DFT results

When a V$_{\mathrm{In}}^{0}$ center (site 1 of 2) in AgCuIn$_4$ intermetallic (space group Cccm) (36-atom supercell, elemental reference states) is calculated with DFT-PBEsol, the formation energy is 0.85 eV.
We ran DFT-HSE06 on a neutral P vacancy in CrPd5P (space group P4/mmm) (28-atom cell, from the pure elements) (remark: doubtful: it includes the strain energy of another functional's geometry) and found that its formation energy is 3.25 eV.
We ran DFT-PBEsol on an Ir$_{\mathrm{Y}}^{0}$ center in Y$_3$Ir$_2$In$_4$ intermetallic (space group P$\bar{6}$) (27-atom supercell, elemental reference states) and found that its formation energy is 3.29 eV.
When a S$_{\mathrm{Sb}}^{0}$ center (site 2 of 4) in Sb$_4$SSe$_3$Te$_2$ (space group Cm) (30-atom supercell, elemental reference states) is calculated with DFT (LDA) (remark: doubtful: it includes the strain energy of another functional's geometry), the formation energy is 1.38 eV.